At the OFR2 level, FeCo2Be (space group Fm-3m) shows a net magnetic moment μ of 1.12 Bohr magnetons per atom.
At the r2SCAN level, the (100) surface of SrPt3Ga6 (space group P21/m) shows an E_surf of 0.96 J/m2.
According to r2SCAN, ScGaO3 (space group R3c) has a cell volume per atom of 10.6 Å³/atom.
At the r2SCAN+rVV10 level, MgO (space group Fm-3m) (temperature: 300) shows a largest principal value of the r2SCAN BTE lattice thermal conductivity tensor at 300 K of 62.54 W/(m K), an isotopically pure average lattice thermal conductivity at 300 K (r2SCAN, BTE) of 72.08 W/(m K), a fractional four-phonon contribution to the inverse lifetime of heat-carrying phonons at 300 K from Boltzmann transport theory at the r2SCAN level of 10.1 %, a thermal-conductivity-weighted median phonon mean free path at 300 K from r2SCAN BTE calculations of 44.6 nm, a lattice thermal conductivity along the a axis at 300 K from the Boltzmann transport equation with r2SCAN of 62.54 W/(m K) and a lattice thermal conductivity along the b axis at 300 K (BTE, r2SCAN) of 62.54 W/(m K). Experiment gives it a thermal conductivity of 36 W/(m K) (cubic).